DFT results

Task: estimate the r2SCAN+rVV10 result for WNbS5 (P1).
Answer: net magnetic moment μ 0.00 μ_B/atom

Q: What does hybrid DFT (HSE06) give for potassium stannate (Pnma)?
A: The net magnetic moment μ is 0.00 μ_B/atom.

Task: estimate the r2SCAN+U result for Mo3Al2Fe2Na2O16 (R3m).
Answer: net magnetic moment μ 0.00 μ_B/atom

Q: What does r2SCAN+rVV10 give for IrTaO5 (Pnma)?
A: The net magnetic moment μ is 0.00 μ_B/atom.

Task: estimate the DFT (r2SCAN) result for IrRu2O6 (P4_2/mnm).
Answer: net magnetic moment μ 0.00 μ_B/atom

Q: What does r2SCAN+U give for WMn2O5 (C2/m)?
A: The net magnetic moment μ is 0.00 μ_B/atom.

Task: estimate the DFT (r2SCAN) result for Nb2Mn3Al (P63/mmc).
Answer: net magnetic moment μ 0.00 μ_B/atom

Q: What does r2SCAN+rVV10 give for Pt2Ir3P2 (P4/nmm)?
A: The net magnetic moment μ is 0.00 μ_B/atom.

Q: What does DFT (r2SCAN) give for W4Tc (R-3m)?
A: The net magnetic moment μ is 0.00 μ_B/atom.

Q: What does DFT (r2SCAN) give for InTiSrSi2 (Cmcm) (remark: the magnetic order is undecided)?
A: The net magnetic moment μ is 0.00 μ_B/atom.

Task: estimate the r2SCAN+U+rVV10 result for Ni2Fe2O9Se2 (P321).
Answer: net magnetic moment μ 0.00 μ_B/atom

Task: estimate the DFT (r2SCAN) result for LaSr2Si (P4/nmm) (remark: the magnetic order is undecided).
Answer: net magnetic moment μ 0.15 μ_B/atom

Task: estimate the DFT (r2SCAN) result for dhcp cobalt.
Answer: net magnetic moment μ 1.78 μ_B/atom
Measurements on Co (fcc, Fm-3m) find a saturation moment per atom of 1.7 μB (bulk phase value).

Q: What does r2SCAN+rVV10 give for Mn3S4C2N2 (C2/m) (remark: the magnetic order is undecided)?
A: The net magnetic moment μ is 0.00 μ_B/atom.

Task: estimate the DFT (r2SCAN) result for NbGe5 (Cmcm).
Answer: net magnetic moment μ 0.00 μ_B/atom

Task: estimate the vdW-DF-cx result for carbon disulfide (P4_2/nmc).
Answer: net magnetic moment μ 0.00 μ_B/atom